Calculated properties

compound & symmetry & case & theory & remark & net magnetization [μ_B/atom] & measured \\
\hline
CrHfO$_{2}$ & P321 & - & GGA-PBEsol & - & 0.5 & - \\
PdCo$_{2}$Fe$_{3}$ & P4/mmm & lattice fixed to that of Fe$_{3}$Co$_{2}$Ni & GGA-PBE & - & 2.0 & - \\
MoVSe$_{3}$Te & P3m1 & - & DFT-LDA & - & 0.1 & - \\
Ni$_{2}$FeMn & C2/m & - & GGA-PBE & not the ground state & 1.4 & - \\
CrNbO$_{4}$ (chromium niobate) & I-4m2 & +0.5% biaxial strain parallel to (110) & GGA-PBEsol & - & 0.5 & - \\
EuBaSi$_{4}$ & P-3m1 & - & LDA (VWN) & - & 1.1 & - \\
PdPtFe$_{2}$ & Pmm2 & FM state & GGA-PBEsol & - & 1.6 & - \\
CuCr2S2Te2 & Cm & - & r2SCAN meta-GGA & - & 0.8 & - \\
Fe6AuSn4 & R-3m & - & GGA-PBE & - & 1.1 & - \\
FeSc$_{2}$Sr$_{2}$O$_{6}$ & P1 & - & r2SCAN meta-GGA & - & 0.0 & - \\
MnMgSi$_{2}$O$_{6}$ & C2/c & - & r2SCAN meta-GGA & - & 0.0 & - \\
Co5SbAs & Fd-3m & - & GGA-PBE & - & 0.8 & - \\
Mn$_{3}$GaN (manganese gallium nitride) & Pm-3m & +0.5% biaxial strain parallel to (001) & DFT-LDA & - & 0.6 & - \\
pyrochlore gadolinium hafnate & - & - & PBE+U & - & 1.3 & - \\
Fe$_{3}$Si (triiron silicide) & Pm-3n & - & GGA-PBE & - & 1.5 & Fe3Si (D0_3 (AlFe3 type), Fm-3m): saturation moment per atom 1.21 μB (6.5 K) \\
stannite-type copper manganese tin selenide & - & - & r2SCAN meta-GGA & - & 0.6 & - \\